Relaxed structures from a DFT study of atomic Cl adsorbed on Si-terminated tetragonal MoSi2(112) precovered with 6.5 Br per nm²

They can include metastable forms and reference structures, such as a clean host or a free molecule. Learned potentials proposed many of the starting structures, and made any amorphous part.

A slab (Br8ClMo24Si60), relaxed in rev-vdW-DF2 with the first 48 atoms held:
93
Lattice="12.8556 0 0 -3.222 9.6417 0 0 0 25" pbc="T T F"
Si 3.178 3.18 6
Si 9.606 3.18 6
Si -0.039 6.394 6
Si 6.389 6.394 6
Si 3.172 9.608 6
Si 9.6 9.608 6
Si 5.609 2.397 6.673
Si 12.036 2.397 6.673
Si 2.392 5.611 6.673
Si 8.82 5.611 6.673
Si -0.825 8.825 6.673
Si 5.603 8.825 6.673
Mo 1.581 1.583 7.321
Mo 8.009 1.583 7.321
Mo 4.793 4.797 7.321
Mo 11.22 4.797 7.321
Mo 1.576 8.011 7.321
Mo 8.004 8.011 7.321
Si 3.982 0.769 7.968
Si 10.41 0.769 7.968
Si 0.765 3.983 7.968
Si 7.193 3.983 7.968
Si 3.977 7.197 7.968
Si 10.404 7.197 7.968
Si 3.196 3.199 8.641
Si 9.624 3.199 8.641
Si -0.02 6.413 8.641
Si 6.407 6.413 8.641
Si 3.191 9.627 8.641
Si 9.619 9.627 8.641
Mo 5.597 2.385 9.289
Mo 12.024 2.385 9.289
Mo 2.38 5.599 9.289
Mo 8.808 5.599 9.289
Mo -0.836 8.813 9.289
Mo 5.591 8.813 9.289
Si 1.57 1.571 9.937
Si 7.997 1.571 9.937
Si 4.781 4.785 9.937
Si 11.209 4.785 9.937
Si 1.564 7.999 9.937
Si 7.992 7.999 9.937
Si 4 0.787 10.609
Si 10.428 0.787 10.609
Si 0.784 4.001 10.609
Si 7.212 4.001 10.609
Si 3.995 7.215 10.609
Si 10.423 7.215 10.609
Mo 3.195 3.197 11.246
Mo 9.601 3.196 11.235
Mo -0.029 6.399 11.254
Mo 6.409 6.392 11.283
Mo 3.194 9.628 11.252
Mo 9.611 9.608 11.278
Si 5.613 2.402 11.862
Si 2.41 5.597 11.858
Si 8.753 5.663 11.884
Si -0.826 8.825 11.86
Si 5.621 8.821 11.879
Si 12.004 2.367 12.043
Si -1.471 4.728 12.55
Si 8.023 1.615 12.583
Si 1.613 1.62 12.667
Si 4.796 4.782 12.717
Si 1.59 8.009 12.717
Si 8.048 8.02 12.804
Mo 4.016 0.78 13.1
Mo 3.976 7.22 13.098
Mo 10.377 0.793 13.21
Mo 7.213 3.936 13.248
Mo 0.877 4.038 13.182
Mo -2.365 7.23 13.206
Si 3.239 3.143 13.817
Si 0.054 6.369 13.805
Si 6.279 6.659 13.839
Si -3.028 9.559 13.802
Si 3.174 9.585 13.819
Si 9.56 4.878 13.98
Si 5.628 2.275 14.476
Si 9.22 2.639 14.506
Si 2.583 5.604 14.466
Si -0.425 8.676 14.457
Si 5.487 8.964 14.544
Si 11.785 1.329 15.16
Cl -0.01 3.216 15.463
Br 6.687 5.214 15.616
Br 9.947 6.426 15.767
Br 5.376 2.162 16.73
Br 2.549 5.547 16.728
Br -0.408 8.746 16.715
Br 9.021 2.692 16.781
Br 5.306 8.614 16.778
Br 11.961 0.493 17.221

A slab (Br8ClMo24Si60), relaxed in rev-vdW-DF2 with the first 48 atoms held:
93
Lattice="12.8556 0 0 -3.222 9.6417 0 0 0 25" pbc="T T F"
Si 3.178 3.18 6
Si 9.606 3.18 6
Si -0.039 6.394 6
Si 6.389 6.394 6
Si 3.172 9.608 6
Si 9.6 9.608 6
Si 5.609 2.397 6.673
Si 12.036 2.397 6.673
Si 2.392 5.611 6.673
Si 8.82 5.611 6.673
Si -0.825 8.825 6.673
Si 5.603 8.825 6.673
Mo 1.581 1.583 7.321
Mo 8.009 1.583 7.321
Mo 4.793 4.797 7.321
Mo 11.22 4.797 7.321
Mo 1.576 8.011 7.321
Mo 8.004 8.011 7.321
Si 3.982 0.769 7.968
Si 10.41 0.769 7.968
Si 0.765 3.983 7.968
Si 7.193 3.983 7.968
Si 3.977 7.197 7.968
Si 10.404 7.197 7.968
Si 3.196 3.199 8.641
Si 9.624 3.199 8.641
Si -0.02 6.413 8.641
Si 6.407 6.413 8.641
Si 3.191 9.627 8.641
Si 9.619 9.627 8.641
Mo 5.597 2.385 9.289
Mo 12.024 2.385 9.289
Mo 2.38 5.599 9.289
Mo 8.808 5.599 9.289
Mo -0.836 8.813 9.289
Mo 5.591 8.813 9.289
Si 1.57 1.571 9.937
Si 7.997 1.571 9.937
Si 4.781 4.785 9.937
Si 11.209 4.785 9.937
Si 1.564 7.999 9.937
Si 7.992 7.999 9.937
Si 4 0.787 10.609
Si 10.428 0.787 10.609
Si 0.784 4.001 10.609
Si 7.212 4.001 10.609
Si 3.995 7.215 10.609
Si 10.423 7.215 10.609
Mo 6.386 6.416 11.241
Mo 3.215 3.198 11.293
Mo 9.62 3.176 11.273
Mo -0.011 6.409 11.25
Mo 3.199 9.614 11.301
Mo 9.605 9.627 11.264
Si 12.025 2.386 11.861
Si 2.394 5.621 11.867
Si 8.791 5.635 11.884
Si -0.799 8.825 11.851
Si 5.542 8.839 11.894
Si 5.607 2.396 11.988
Si 8.099 1.57 12.598
Si 4.848 4.847 12.633
Si 8.149 7.961 12.583
Si 1.556 1.569 12.746
Si 11.215 4.795 12.7
Si 1.566 8.001 12.694
Mo 3.957 0.738 13.145
Mo 0.746 3.996 13.092
Mo -2.381 7.217 13.119
Mo 10.483 0.817 13.23
Mo 7.278 4.035 13.151
Mo 3.985 7.166 13.269
Si 9.668 3.16 13.839
Si 3.035 3.397 13.777
Si -0.051 6.348 13.825
Si -3.181 9.561 13.846
Si 6.256 0.172 13.876
Si 6.321 8.014 14.001
Si -0.552 2.334 14.467
Si 9.214 5.468 14.477
Si 2.213 5.671 14.504
Si -0.733 8.742 14.463
Si 6.081 5.737 14.554
Si 6.888 2.303 14.762
Br 3.875 2.146 15.54
Br 3.466 8.35 15.683
Br 6.775 9.531 15.771
Cl 5.658 5.577 16.592
Br -0.533 2.365 16.731
Br 9.34 5.519 16.732
Br -0.731 8.664 16.732
Br 2.03 5.407 16.755
Br 7.334 2.123 16.956

A slab (Br8Mo24Si60), relaxed in rev-vdW-DF2 with the first 48 atoms held:
92
Lattice="12.8556 0 0 -3.222 9.6417 0 0 0 25" pbc="T T F"
Si 3.178 3.18 6
Si 9.606 3.18 6
Si -0.039 6.394 6
Si 6.389 6.394 6
Si 3.172 9.608 6
Si 9.6 9.608 6
Si 5.609 2.397 6.673
Si 12.036 2.397 6.673
Si 2.392 5.611 6.673
Si 8.82 5.611 6.673
Si -0.825 8.825 6.673
Si 5.603 8.825 6.673
Mo 1.581 1.583 7.321
Mo 8.009 1.583 7.321
Mo 4.793 4.797 7.321
Mo 11.22 4.797 7.321
Mo 1.576 8.011 7.321
Mo 8.004 8.011 7.321
Si 3.982 0.769 7.968
Si 10.41 0.769 7.968
Si 0.765 3.983 7.968
Si 7.193 3.983 7.968
Si 3.977 7.197 7.968
Si 10.404 7.197 7.968
Si 3.196 3.199 8.641
Si 9.624 3.199 8.641
Si -0.02 6.413 8.641
Si 6.407 6.413 8.641
Si 3.191 9.627 8.641
Si 9.619 9.627 8.641
Mo 5.597 2.385 9.289
Mo 12.024 2.385 9.289
Mo 2.38 5.599 9.289
Mo 8.808 5.599 9.289
Mo -0.836 8.813 9.289
Mo 5.591 8.813 9.289
Si 1.57 1.571 9.937
Si 7.997 1.571 9.937
Si 4.781 4.785 9.937
Si 11.209 4.785 9.937
Si 1.564 7.999 9.937
Si 7.992 7.999 9.937
Si 4 0.787 10.609
Si 10.428 0.787 10.609
Si 0.784 4.001 10.609
Si 7.212 4.001 10.609
Si 3.995 7.215 10.609
Si 10.423 7.215 10.609
Mo 3.207 3.196 11.243
Mo 9.608 3.2 11.244
Mo -0.036 6.407 11.26
Mo 6.408 6.393 11.277
Mo 3.204 9.632 11.257
Mo 9.617 9.607 11.258
Si 5.61 2.4 11.869
Si 12.006 2.401 11.895
Si 2.416 5.606 11.851
Si 8.753 5.66 11.88
Si -0.832 8.819 11.863
Si 5.625 8.833 11.878
Si 8.039 1.623 12.604
Si -1.478 4.741 12.589
Si 1.599 1.571 12.732
Si 4.792 4.776 12.719
Si 1.579 8 12.752
Si 8.021 8.017 12.78
Mo 4.01 0.776 13.104
Mo 0.847 4 13.125
Mo 3.981 7.221 13.1
Mo 10.437 0.803 13.174
Mo -2.379 7.256 13.224
Mo 7.217 3.936 13.259
Si 3.215 3.144 13.828
Si 0.041 6.343 13.845
Si 6.27 6.615 13.836
Si 3.196 9.577 13.827
Si 9.643 9.577 13.819
Si 9.531 4.883 13.995
Si -0.441 2.232 14.484
Si 5.641 2.243 14.482
Si 9.3 2.615 14.533
Si 2.528 5.597 14.461
Si -0.527 8.751 14.458
Si 5.565 8.936 14.521
Br 6.662 5.186 15.632
Br 9.898 6.436 15.766
Br 5.352 2.149 16.731
Br -0.203 2.241 16.73
Br 2.545 5.611 16.722
Br -0.534 8.805 16.718
Br 8.995 2.627 16.776
Br 5.599 8.616 16.767
